DFT results

Q: What does HSE06 give for a tetragonal Hf3Si(1 1 0) slab (I-4) (7.6 Å thick layer)?
A: The vacuum work function is 3.38 eV.

Q: What does HSE06 give for the (100) surface of RbK4F5 (C2/m) (11.0 Å film)?
A: The ionization potential is 6.63 eV.

Q: What does HISS give for an indium substitutional on tin (In_{Sn}) (site 2 of 6) in triclinic Ge4Sn3 (P1) (1 of 12 replaced)?
A: The DOS near EF (about ±0.4 eV) is 0.099 states/eV per atom.

Task: estimate the SCAN0 result for tetragonal AsLi2Se4Tl (I-42m).
Answer: average volume per atom 25.4 Å3/atom

Q: What does r2SCAN give for a tetragonal CoIr8(1 0 0) slab (I4/mmm) (4.0 Å thick layer)?
A: The vacuum work function is 4.95 eV.

Task: estimate the r2SCAN+SOC result for neutral antisite platinum on the rhodium sublattice (Pt_{Rh}) in orthorhombic Pt5RhY2 (Pbam) (pure-element reservoirs, 32-atom supercell) (remark: doubtful: it includes the strain energy of another functional's geometry).
Answer: formation enthalpy -0.60 eV

Q: What does r2SCAN give for a neutral selenium monovacancy (V_{Se}) (site 6 of 7) in monoclinic Pt2Se7TeTi2 (Pm) (24-atom simulation cell)?
A: The DOS near EF (about ±0.4 eV) is 0.392 states/eV per atom.

Task: estimate the PBEsol+D3 result for a trigonal Ag3LaSb2(10-10) slab (P-3m1) (4.0 Å thick layer) (remark: doubtful: it includes the strain energy of another functional's geometry).
Answer: surface energy per unit area 1.36 J/m2

Q: What does SCAN+rVV10 give for a neutral cadmium monovacancy (V_{Cd}) (site 1 of 2) in monoclinic Cd2Hg2S5Zn (Cm) (pure-element reservoirs, 50-atom supercell) (remark: doubtful: it includes the strain energy of another functional's geometry)?
A: The formation enthalpy is 3.92 eV.

Q: What does MACE-MPA-0 (machine-learned potential) give for tetragonal Ni5PdTi2 (I4/mmm)?
A: The transverse acoustic velocity vT in polycrystalline form is 3.346 km s⁻¹ and the elastic-constant Debye temperature TD is 480.0 K.

Task: estimate the PBEsol result for a (100) film of Hf2IrSi2 (about 8 Å thick (on the ordered crystal's own axes)).
Answer: vacuum work function 4.43 eV

Q: What does HSE06 give for a neutral silicon monovacancy (V_{Si}) (next to 8 Nb and 2 Si) in monoclinic Nb6Si5 (C2/c) (44-atom host supercell, Si-rich regime) (remark: doubtful: it includes the strain energy of another functional's geometry)?
A: The formation enthalpy is 2.97 eV.